First-principles data

- CdHgSTe in #160: PBEsol volume 29 Å³/atom